SiH3SiHSiH3* → SiH3SiH* + SiH3* on Si-terminated NiSi2(111) / rev-vdW-DF2 / breaking Si–Si bond length in the transition state: 2.51 Å / rigid-slab imaginary frequency at the first-order saddle point, given as a positive number: 84 cm^-1 / net QTAIM charge on the adsorbate in the transition state: 0.11 e / change in forward activation energy on including zero-point energy: -0.02 eV